DFT results

Task: estimate the DD-PBE0 on HSE06 geometries result for the Li interstitial adjacent to Sn incorporated on the Hf sublattice (Liᵢ–Sn_{Hf}) in monoclinic hafnia (charge 0, spin 1/2, about C1 symmetry, nucleus: O with 1 Li at 2.07 Å, 3 Hf at 2.17 to 2.20 Å and 1 Sn at 2.45 Å, 2.45 Å from the atom with the most spin) (remark: this charge is never the stable one).
Answer: isotropic ¹⁷O HFCC -91.3 MHz, anisotropic part b of the ¹⁷O hyperfine interaction (A∥ = a_iso + 2b) -11.4 MHz, CQ(¹⁷O) 0.66 MHz and net spin within the atom's Voronoi cell 0.088 electrons